DFT results

| Crystal | Space group | Case | Functional | Remark | Result | lab value |
|---|---|---|---|---|---|---|
| BiSb3S6 | No. 8 | - | rev-vdW-DF2 | - | mean atomic volume 25 Å^3/atom | - |
| HgPBr | No. 8 | - | PBE+D3(BJ) | - | heat of formation -0.1 eV/atom | - |
| GaAl5PAs5 | Pm | - | vdW-DF-C09 | - | electron effective mass 0.32 m_e | - |
| AlIn3NP3 | No. 38 | - | DFT-HSE06 | doubtful: the step to a band edge, which was taken from another method's bands, may not hold here | computed E_gap (HOMO-LUMO) 0.000 eV | - |
| GaAuS2 | No. 160 | - | PBEsol+D3(BJ) | doubtful | mean magnitude of the group velocity on the Fermi surface 3.262 10⁵ m/s | - |
| Nb2LiNaO6 | No. 146 | - | DFT-PBEsol | - | a-axis lattice constant 5.336 Å; unit cell dimension c 13.81 Å | - |
| pyrite copper disulfide | - | neutral Cu vacancy, 24-atom cell | DFT-PBEsol | - | density of states within about 0.4 eV of the Fermi energy 0.510 states/eV per atom | - |
| CoFe3(010) surface | No. 71 | 7.9 Å film | DFT-PBEsol | - | density of states within about 0.2 eV of the Fermi energy 0.727 states/eV per atom; spin polarisation in the vicinity of the Fermi level -37.02 %; maximum spin magnetic moment on a single atom 2.673 μ_B | - |
| α-cristobalite silicon dioxide(001) surface | No. 92 | 8.8 Å film | MACE-MPA-0 (machine-learned potential) | - | surface energy per unit area 1.9 J m⁻² | SiO2 (amorphous): mean surface energy = 0.259 J/m² (296 K, heat of solution) |
| 2H-silicon carbide | - | neutral Si vacancy, 48-atom cell | DFT-HSE06 | - | net spin magnetisation per cell 2 μ_B; maximum spin magnetic moment on a single atom 0.317 μ_B | - |
| AlAg6Sb | No. 25 | - | DFT-PBE | - | mean atomic volume 19 Å^3/atom | - |
| CuPt-ordered Ga2PAs | R3m | (11-20) surface, 7.8 Å film | DFT-r2SCAN | - | VBM depth below vacuum 5.4 eV | - |
| AlZr2N(10-10) surface | No. 194 | 5.6 Å film | DFT-PBEsol | - | mean NN distance 2.327 Å; geometric slab thickness excluding atomic radii 5.519 Å; shortest interatomic contact 2.156 Å | - |
| Sr3CaSi8 | R32 | neutral Si vacancy (site 1 of 2), 24-atom cell, from the pure elements | BLYP | doubtful: it includes the strain energy of another functional's geometry | defect formation energy 0.6 eV | - |
| PtZrSi2(010) surface | No. 26 | 20.8 Å film | DFT-PBEsol | - | electron work function 3.1 eV | - |
| Ge2Si(100) surface | No. 31 | 4.0 Å film, hydrogen-capped | DFT-HSE06 | - | E_vac − E_CBM 2.6 eV | - |
| strontiofluorite (strontium fluoride) | - | (111) facet, 10.1 Å film | PBEsol+D3(BJ) | doubtful: it includes the strain energy of another functional's geometry | surface energy per unit area 0.6 J m⁻² | surface energy = 0.356 J/m² (single crystal, (111) face, cleavage) |
| ordered InAs0.25Sb0.75 | No. 215 | - | DFT-PBE | doubtful: it includes the strain energy of another functional's geometry | heat of formation -0.1 eV/atom | - |
| B1 scandium mononitride(001) surface | - | 4.5 Å film | DFT-PBE | - | E_vac − E_CBM 2.9 eV | - |
| MoW2Si6(001) surface | No. 21 | 13.3 Å film | AM05 | - | electron work function 4.2 eV | - |
| BiSnSbTe4 | No. 160 | two-dimensional (2D) nanosheet, 1 layer | rev-vdW-DF2 | - | VBM depth below vacuum 5.2 eV | - |
| ordered Ge0.5Si2.5N4 | No. 6 | neutral Si vacancy (site 4 of 5), 28-atom cell | DFT-r2SCAN | - | average outward displacement of the defect's nearest neighbors 0.105 Å; largest displacement magnitude among host-lattice atoms 0.248 Å | - |
| IrRu(11-20) surface | No. 187 | 9.5 Å film | DFT-PBE | doubtful: it includes the strain energy of another functional's geometry | surface energy per unit area 3.3 J m⁻² | - |
| Sn3S2Se4 | No. 8 | two-dimensional (2D) nanosheet, 2 layers | PBE+D3(BJ) | - | mean NN distance 2.654 Å; thickness d from the bottommost to the topmost atom 9.216 Å; mean interlayer distance 5.973 Å | - |